Calculated properties

formula & system & functional & remark & core-level Sb 3d5/2 binding energy (from the vacuum level of the adsorbate-free surface, calibrated to one measured line) [eV] \\
\hline
(101)-oriented α-cristobalite SiO2 with a single-silanol surface concentration of 4.9 × 10¹⁴ cm⁻² & Sb atom (in C6H18ClSb2Si2; bonded to Cl and Sb, and to O of the surface) of the adsorbed product of the step O-SbCl2* + Sb(SiMe3)3 → O-SbCl(Sb(SiMe3)2)* + SiMe3Cl (earlier: SbCl3 binds at O-H and loses Cl as HCl), areal coverage of 0.61 per square nanometer & HSE06 ΔSCF on r²SCAN+rVV10 geometries & its lab check passed, but had no case like this; its calibration, in a metal, may not carry over; the product may have lower forms; less sure, as electrons probably drifted into a level that the hole pulls down & 535.56 \\